DFT results

1T-TaTe$_2$ in P$\bar{3}$m1, two-dimensional structure, 4-layer | HSE06+D3(BJ) | DOS near E$_F$ (about ±0.2 eV): 0.510 states/eV per atom
monoclinic Mg1 Pb4 Se5 in C2/m | HSEsol | theoretical smallest direct gap: 1.239 eV | directionally averaged hole effective mass (harmonic mean): 0.178 m₀